Calculated properties

r2SCAN gives a neutral Ti monovacancy in a sheet of Sn2Ti2ZrSe10 (30-atom simulation cell) (remark: doubtful) a WF of 6.02 eV.
PBEsol predicts that FeSeS (P21/c, No. 14) has an electron band mass of 1.42 mₑ.
PBEsol predicts that a Te-on-Se substitution (next to 1 Nb and 2 Zr) in a sheet of NbZr2Se6 (1/18 substitution) has an electronic density of states near the Fermi level (within about 0.4 eV) of 0.445 states/eV per atom.
r2SCAN+SOC predicts that a substitutional Zn atom in Nb (niobium metal) (1/32 substitution) has an energy of substitution of 0.03 eV.